First-principles data

orthorhombic PbFrI3 (No. 62); r2SCAN+rVV10; mean atomic volume: 45 Å^3/atom
tetragonal V2H (No. 134); r²SCAN; mean atomic volume: 10 Å^3/atom
Mo3O8 (Cmmm); r2SCAN+U; G: 89 GPa; tensile modulus: 232 GPa
tetragonal GaLiO2 (No. 92); r²SCAN; net magnetization: 0.0 Bohr magnetons per atom
cubic Cs2CdFeC6N6 (No. 225); r2SCAN+rVV10; G: 11 GPa; tensile modulus: 31 GPa
tetragonal ThLu2SeO8 (No. 82); the learned potential PET-MAD, at its own relaxed structure and not DFT's; volume after relaxation with a machine learning potential: 12.87 Å^3/atom; MLFF-predicted E_form after MLFF relaxation: -2.899 eV atom⁻¹; energy relative to competing phases from a machine-learning potential at its own optimized geometries: 35 meV per atom
tetragonal Bi2Ba4I (No. 122); r²SCAN; largest atom-resolved magnetic moment: 0.08 Bohr magnetons; spontaneous magnetization: 0.04 T; magnitude of the spin polarisation of the Fermi-level density of states: 86 %; energy gain of the FM state over the most stable alternative spin configuration: 9 meV per magnetic atom
trigonal As2Te (No. 164); r2SCAN+rVV10; mean atomic volume: 25 Å^3/atom
trigonal CoFe2 (No. 164); r²SCAN; ΔEf: -0.2 eV atom⁻¹
tetragonal Cr2La2O3Se2 (No. 139), transition: Néel; r2SCAN fit to orders, Monte Carlo; Néel temperature from energy mapping: 306 K
tetragonal GeO2; r²SCAN; bulk modulus B: 252 GPa [observed: bulk modulus = 259 GPa (tetragonal)]
hexagonal EuLa3Sb2Te3 (No. 193); PBE; mean atomic volume: 31 Å^3/atom
Mg2Ru4SnSb (P4/mmm); r²SCAN; ΔEf: -0.2 eV atom⁻¹
tetragonal TaOF3 (No. 87); HSE06; theoretical band gap: 4.6 eV
TaReB (Pmma); PBE; mean atomic volume: 13 Å^3/atom
NbCoSi (F-43m); r²SCAN; D_calc: 6.81 g/cm3; E_compound − E_competing phases: 66 meV per atom; cohesive energy: 5.90 eV atom⁻¹